First-principles data

According to HSE06, Cs2 La1 Li1 Sb2 (space group P-4m2) has a theoretical E_gap of 2.0 eV.
According to r²SCAN, sodium manganese dioxide (space group Cmmm) has a theoretical E_gap of 1.7 eV.
At the r2SCAN+U level, O4 Ti1 V1 (space group Cm) shows a maximum magnetic moment on an individual atom of 0.76 μB, a saturation magnetic polarisation Js of 0.17 T and an energy advantage of parallel spin alignment over the best alternative arrangement of 2 meV per magnetic atom.
According to r²SCAN, As1 Ge1 Li3 Mn2 (space group P4mm) has a theoretical E_gap of 0.4 eV.
At the a fit to the RPA's screening (on r2SCAN's bands) level, Ag2 Ge1 S4 Zn1 (space group I-42m) shows a screening parameter μ of 1.27 Å⁻¹.
At the PBE level, ordered Hf0.5Ti0.5NbRu2 (space group P4/mmm) shows a total magnetic moment per atom of 0.0 μB per atom.
According to r2SCAN+U, F3 H1 Mg1 Mn1 (space group Cc) has a theoretical Eg^dir of 4.15 eV.
According to r²SCAN, TiTaB4 (space group Pmma) has an E_form of -0.9 eV per atom.
At the r²SCAN level, Ag1 Fe1 K1 Te2 (space group Cmme) shows an E_form of -0.5 eV per atom.
According to HSE06+D3, B8 S9 Se6 (space group P63/m) has an E_form of -0.3 eV per atom.
According to r2SCAN+rVV10, Ni3 Tl1 (space group I4/mmm) (remark: the magnetic order is undecided) has a total magnetic moment per atom of 0.0 μB per atom.
At the GW (G0W0 from r2SCAN) level, Li1 Lu1 Se1 Te1 (space group P-3m1) (start: r²SCAN) shows a theoretical E_gap of 1.8 eV.
According to r2SCAN+D4, SiH3F3·H2O (space group P21) has an E_form of -1.5 eV per atom.
According to r²SCAN, C1 Cr1 Ge1 V1 (space group P63mc) (nonmagnetic calculation) has a bulk modulus B0 of 209 GPa.
At the r2SCAN+U+rVV10 level, ilmenite-type manganese metagermanate (space group R-3) shows an E_form of -2.0 eV per atom.
According to r2SCAN+rVV10, Cs1 Cu2 Se2 (space group C2/m) has a total magnetic moment per atom of 0.0 μB per atom.